Simulation summary

* niobium nitride (P-6m2, no. 187), Ga diffusion by exchange with a vacancy, substitutional on the Nb site, paired with V_Nb: r2SCAN (remark: this method missed its lab check) Q at fixed vacancy concentration 2.09 eV
* IrAl (Pm-3m), Re migration by the vacancy mechanism, on Al's site, paired with a vacancy of Al: optB86b-vdW on r²SCAN geometries (remark: the same calculation in r2SCAN missed its lab check; an upper bound) Q at fixed vacancy concentration 2.27 eV
* Al3Ni2 (P-3m1, no. 164), Cu diffusion by exchange with a vacancy, substitutional on the Ni site, paired with V_Ni: optB86b-vdW on r²SCAN geometries (remark: the same calculation in r2SCAN missed its lab check) Q at fixed vacancy concentration 2.60 eV
* ruthenium monosilicide (Pm-3m, no. 221), Re diffusion by exchange with a vacancy, substitutional on the Ru site, paired with V_Ru: r2SCAN (remark: this method missed its lab check) Q at fixed vacancy concentration 4.70 eV
* AlSc (Pm-3m, no. 221), Bi diffusion by exchange with a vacancy, Bi substituting for Sc together with an Sc vacancy as the initial state, whose lowest-energy solute-vacancy complex places Bi on an Al site: optB86b-vdW on r²SCAN geometries (remark: the same calculation in r2SCAN missed its lab check; the whole cell distorts, so it may depend on the cell's size; may not be converged with the cell's size; an upper bound) Q at fixed vacancy concentration 0.90 eV
* molybdenum mononitride (Pnma, no. 62), Na diffusion by exchange with a vacancy, Mo-site substitution plus Mo vacancy, b < c < a cell convention: RPBE on r²SCAN geometries (remark: the same calculation in r2SCAN missed its lab check; the perfect host can distort, which makes this less sure; a structure wasn't relaxed in its final electronic state) Q at fixed vacancy concentration 2.43 eV
* trimolybdenum silicide (Pm-3n, no. 223), W diffusion by exchange with a vacancy, substitutional on the Mo site, paired with V_Mo: PBEsol on r²SCAN geometries (remark: the same calculation in r2SCAN missed its lab check; an upper bound) Q at fixed vacancy concentration 3.20 eV
* AlTiN2 (I41/amd, no. 141), Fe diffusion by exchange with a vacancy, ordered compound, not a random alloy, X_N–V_N pair (X = migrating atom): RPBE on r²SCAN geometries (remark: the same calculation in r2SCAN missed its lab check; a lower path may be missing) Q at fixed vacancy concentration 2.04 eV